Computed values

cubic ZnS (110) with an orthorhombic Ca2Ga2O5 (010) overlayer | r2SCAN+rVV10 | work of interfacial separation 1.22 J m⁻² | minimum distance across the interface d_min 1.96 Å | interface dipole potential -0.82 eV
I-42d CuAlS2(101) on I4mm BaSrTi2O6(100) [perovskite (110)] | r2SCAN+rVV10 | work of interfacial separation 1.46 J m⁻² | minimum distance across the interface d_min 1.76 Å | interface dipole potential 1.76 eV
P63mc BeO(10-10) on R-3m RbSmS2(10-14) | r2SCAN+rVV10 | work of interfacial separation 1.01 J m⁻² | minimum distance across the interface d_min 2.28 Å | interface dipole potential 0.90 eV
cubic SrO (100) with a tetragonal PbTiO3 (100) overlayer | r2SCAN+rVV10 | work of interfacial separation 1.21 J m⁻² | minimum distance across the interface d_min 1.94 Å | interface dipole potential 2.68 eV